DFT results

1. N on O's site in amorphous In-Ga-Zn oxide (In:Ga:Zn = 10:1:1), at an O site originally bonded to Ga at 1.83 Å, Zn at 1.94 Å, In at 2.13 Å: DD-PBE0 (remark: a learned potential made the glass; not checked against measurements, and a related check on crystals missed; a single hole may be bound too weakly; one site in one model; may include the glass's own relaxation) effective correlation energy U 0.60 eV
2. N_O defect in a-In-Ga-Zn-O with a cation ratio of In:Ga:Zn = 1:3:2, O site, originally CN = 3 with r(O–Ga) = 1.87, 1.87, 1.88 Å: r²SCAN (remark: a learned potential made the glass; not checked against measurements, and a related check on crystals missed; a single hole may be bound too weakly; one site in one model) effective correlation energy U 0.98 eV
3. Si3≡C• dangling bond near the SiO₂/4H-SiC(11̄00) interface, 1.4 Å deep in the 4H-SiC, measured from interface 2: HSE (remark: one site in one model; this method failed its lab check) effective correlation energy U (charge 0) 1.91 eV
4. an interstitial O2 molecule in amorphous InGaZnO4, mean over sites beside voids: r²SCAN (remark: a learned potential made the glass; not checked against measurements, and a related check on crystals missed) effective correlation energy U 0.32 eV
5. O vacancy in the near-interface region of crystalline monoclinic HfO₂(001) on amorphous SiO₂, a-SiO₂ side, 2.0 Å from interface 1, site with 2 Si nearest neighbors: TASK (remark: one site in one model; a nearby site is lower; a lower state of another sort isn't counted; the same calculation in HSE06 missed its lab check) effective correlation energy U (charge +1) -0.26 eV
6. interstitial O near the interface of SiO2 on Si3N4, 2.4 Å into the amorphous Si3N4 from interface 1, bonded to 2 Si at charge 0, bonded to 2 Si at charge -2: r²SCAN (remark: one site in one model; the same calculation in HSE06 missed its lab check) effective correlation energy U (charge -1) -0.55 eV
7. O vacancy close to the interface between Al₂O₃ and 4H-SiC(0001), C-face (0001̄) 4H-SiC/a-Al₂O₃ interface 2, site 1.8 Å into the Al₂O₃, bonded to 3 Al: r²SCAN (remark: one site in one model; the same calculation in HSE06 missed its lab check) effective correlation energy U (charge 0) 1.24 eV
8. O vacancy near the interface of an amorphous HfO₂ layer on a WSe₂ monolayer, a-HfO₂ side, 3.5 Å from interface 2, site with 4 Hf nearest neighbors: r²SCAN+rVV10 (remark: one site in one model; not converged with the cell's size; a lower structure may be missing; the same calculation in HSE06 missed its lab check) effective correlation energy U (charge +1) -0.67 eV